With LDA, we obtain for TiGaSb in Fdd2 a DOS within ~0.2 eV of EF of 0.407 states/eV per atom.
With PBE, we obtain for the (100) surface of orthorhombic Hg3In intermetallic in Pmmn (11.4-Å-thick slab) (remark: doubtful) a DOS within ~0.2 eV of EF of 0.358 states/eV per atom.